Computed values

[r²SCAN] BaMg2Ag [R3m]: reflectance (450 nm) = 47 %, reflectance (550 nm) = 48 %, reflectance (633 nm) = 70 %, reflectance (650 nm) = 71 %
[r2SCAN+rVV10] AgAuSe [P21]: reflectance (450 nm) = 38 %, reflectance (550 nm) = 35 %, reflectance (633 nm) = 35 %, reflectance (650 nm) = 35 %
[r²SCAN] Au5Ga2Ge2 [C2/m]: reflectance (450 nm) = 68 %, reflectance (550 nm) = 73 %, reflectance (633 nm) = 74 %, reflectance (650 nm) = 74 %
[r²SCAN] Sr3Pd7Si2 [R-3m]: reflectance (450 nm) = 46 %, reflectance (550 nm) = 55 %, reflectance (633 nm) = 57 %, reflectance (650 nm) = 57 %
[r2SCAN+rVV10] BaAu2InSe4 [I222]: reflectance (450 nm) = 30 %, reflectance (550 nm) = 29 %, reflectance (633 nm) = 23 %, reflectance (650 nm) = 22 %
[r²SCAN] Sc5Cu4Ga [P4/mmm]: reflectance (450 nm) = 35 %, reflectance (550 nm) = 42 %, reflectance (633 nm) = 48 %, reflectance (650 nm) = 49 %
[r²SCAN] Mg2Pd3Sn2 [R3m]: reflectance (450 nm) = 26 %, reflectance (550 nm) = 63 %, reflectance (633 nm) = 75 %, reflectance (650 nm) = 76 %
[r²SCAN] CaMg2In [Pmmn]: reflectance (450 nm) = 66 %, reflectance (550 nm) = 67 %, reflectance (633 nm) = 66 %, reflectance (650 nm) = 66 %